compound  symmetry  case  theory  remark  result
rutile SnO$_{2}$  P4$_{2}$/mnm, No. 136  Ti atom occupying a Sn lattice site, charge 0, atom: Sn with 6 O at 2.05 to 2.09 Å, 3.2 Å from the defect  r2SCAN  -  ground-state Bader charge of Sn 2.57 e; defect-induced change in the Bader charge on tin -0.01 e
silanol-terminated SiO$_{2}$ (α-cristobalite, (101) face) with 4.9 single ≡Si–OH sites per nm²  -  Sn atom (in C6H18N3Sn; bonded to 3 N, and to O of the surface) of the adsorbed product of the step O-H* + Sn(NMe2)4 → O-Sn(NMe2)3* + HNMe2, coverage 0.61 per nm²  r2SCAN on r2SCAN+rVV10 geometries  the product may have lower forms  Bader charge on Sn in the ground state 2.17 e; Bader atomic charge q(Sn) in the core-hole final state, hole charge counted 2.40 e; core-hole-induced increase in the adsorbate's Bader electron count (overestimates CT) 0.19
alpha-SnO  P4/nmm, No. 129  H–H defect pair (H$_{i}$–H$_{i}$), charge +2, atom: Sn with 3 O at 2.11 to 2.22 Å, 2.5 Å from the defect  r2SCAN  -  ground-state Bader charge of Sn 1.26 e; defect-induced change in the Bader charge on tin -0.06 e